Simulation summary

With MACE-MPA-0 (machine-learned potential), we obtain for SrCa3SiGeO8 in C2 a polycrystalline shear wave velocity of 3.402 km s⁻¹ and an elastic Debye temperature θ_D of 463.4 K. Calculations on hexagonal LaAuSn in P6_3mc, no. 186 with vdW-DF yield a V/N of 28.1 Å³ per atom. Calculations on Co2HfSi2 in I4/mmm with HSE06 hybrid DFT (remark: without LO-TO splitting) yield a highest optical phonon frequency at Γ of 531 1/cm. Calculations on rhombohedral InGa2Al2Sb5 in R3m, no. 160 with PET-OMat-S (machine-learned potential) yield a lowest zone-center optical phonon frequency (negative if imaginary) of 27.74 1/cm, a lattice thermal conductivity (κ_xx + κ_yy + κ_zz)/3 at 300 K of 10.89 W/(m·K), an in-plane (⊥ c) lattice thermal conductivity at 300 K of 12.46 W/(m·K), a lattice thermal conductivity parallel to c (300 K) of 7.747 W/(m·K) and a direction-averaged lattice contribution to the thermal conductivity at 300 K with every element isotopically pure of 11.00 W/(m·K). Calculations on tetragonal V2MoAl in P4_2/mmc, no. 131 with PET-OMAD-S (machine-learned potential) (remark: without LO-TO splitting) yield a highest optical phonon frequency at Γ of 377 1/cm. Calculations on hexagonal Cs3AgTe in P6_3/m, no. 176 (-1% uniaxial strain along [0001]) with HSE06 hybrid DFT yield a theoretical E_g of 0.00 eV. Calculations on MnFe2 in Cmcm (+2.4% biaxial strain in the (100) plane) with PET-OMat-S (machine-learned potential) (remark: without LO-TO splitting) yield a highest optical phonon frequency at Γ of 250 1/cm. With SevenNet-l3i5 (machine-learned potential), we obtain for PtAg3Zn4 in P4/mmm a V/N of 16.0 Å³ per atom. With vdW-DF, we obtain for hexagonal RhSb in P6_3/mmc, no. 194 a density of states N(E) averaged over approximately E_F ± 0.2 eV of 0.607 states/eV per atom and an average Fermi velocity of 6.107 10⁵ m/s. With r2SCAN meta-GGA, we obtain for In4BP5 in R3m a crystal density of 4.503 g/cc, a mean nearest-neighbour distance of 2.383 Å, a cell length a of 4.013 Å, a cell parameter along the c axis of 49.57 Å and a mean radius of the first coordination shell around the phosphorus site of 2.461 Å. Calculations on CdAl4As4Se in R3m with PET-OMat-S (machine-learned potential) yield a V/N of 24.6 Å³ per atom. Calculations on rhombohedral ZnSiN2 in R3m, no. 160 with optB88-vdW yield a formation energy per atom of -0.83 eV per atom. With r2SCAN meta-GGA, we obtain for BeZnPb2As4 in I-42m a formation energy per atom of -0.12 eV per atom. With r2SCAN meta-GGA, we obtain for monoclinic Cu2Sc2STe3 in C2, no. 5 a formation energy per atom of -0.99 eV per atom. Calculations on Ir4Sb4TeSe3 in R3 with PET-OMAD-S (machine-learned potential) yield a stiffness matrix element C44 of 85.22 GPa, a Poisson's ratio ν_H in the Hill approximation of 0.259, a longitudinal sound speed in the polycrystalline material of 4.653 km s⁻¹, a polycrystalline shear wave velocity of 2.655 km s⁻¹ and an elastic Debye temperature θ_D of 321.9 K. With PET-OMat-S+D3(BJ) (machine-learned potential), we obtain for rhombohedral Co4P4Se3S in R3, no. 146 a V/N of 13.8 Å³ per atom.